{"compound": "V₂WMoC₃", "space_group": "Cm", "method": "DFT-r2SCAN", "Fermi-level density of states g(EF) in the presence of SOC [per eV per atom]": 0.51}
{"compound": "Ni(ClO₄)₂", "space_group": "R3̄", "method": "r²SCAN+rVV10", "theoretical VBM–CBM gap [eV]": 3.09}
{"compound": "K₂NaYI₆", "space_group": "R3", "method": "r²SCAN+rVV10", "mean net atomic charge of K from Bader analysis [e]": 0.85, "mean net atomic charge of Na from Bader analysis [e]": 0.87, "mean net atomic charge of Y from Bader analysis [e]": 1.99, "mean net atomic charge of I from Bader analysis [e]": -0.76}
{"compound": "huanghoite (BaCe(CO₃)₂F)", "method": "r²SCAN+U", "conduction-band effective mass parallel to the ab plane [mₑ]": 36}